Calculated properties

TeAsCl, nanosheet
functional: HSE06
remark: doubtful
ionization potential (IP): 7.49 eV

ScNi$_2$Cu$_4$ [I4/mmm]
functional: rMS-RPBEl
D(E) averaged from about 0.2 eV below to about 0.2 eV above E$_F$: 0.541 states/eV per atom

CuSnBiTe$_3$ [P2$_1$/m], (100) surface plane, 9.0 Å film
functional: HSE06
electron work function: 4.35 eV

beta-InSe, C incorporated on the In sublattice (CIn), 1 in 16
functional: SevenNet-l3i5+D3(BJ) (machine-learned potential)
substitution energy: 4.42 eV

Pd$_2$Ag$_5$ [C2/m], neutral vacancy on the Pd sublattice (VPd), 28-atom cell, Ag-rich
functional: r²SCAN+SOC
remark: doubtful: it includes the strain energy of another functional's geometry
E$_{form}$: 0.77 eV

NiGe$_4$ [P4/nbm], (101) surface plane, 7.6 Å film
functional: LDA
remark: doubtful: it includes the strain energy of another functional's geometry
specific surface energy: 0.74 J/m2

TiPdAl [P63/mmc], neutral Ti-on-Pd antisite, 36-atom cell, from the pure elements
functional: HSE06
remark: doubtful: it includes the strain energy of another functional's geometry
E$_{form}$: 1.41 eV

CrAu$_3$ [I4/mmm], neutral native Cr interstitial ($\mathrm{Cr_{i}}$), 32-atom cell, Cr-rich
functional: PET-OMat-S (machine-learned potential)
E$_{form}$: 3.10 eV

Ti$_2$PtNiAl$_2$ [P-6m2], (11-20) surface plane, 8.7 Å film
functional: LDA
calculated band-gap energy: 0.00 eV

La$_6$As$_2$SbBiP$_2$ [C2/m]
functional: PBEsol
enthalpy of formation: -1.36 eV per atom

CdF$_2$ [P4$_2$/mnm], (110) surface plane, 14.5 Å film
functional: HSEsol+SOC
electron affinity: 5.11 eV
experiment: CdF2 (fluorite, Fm-3m): electron affinity 4 eV (single crystal, photoemission yield)

V$_5$Mo$_2$ [C2/m], (100) surface plane, 13.4 Å film
functional: r²SCAN+SOC
D(E) averaged from about 0.2 eV below to about 0.2 eV above E$_F$: 1.072 states/eV per atom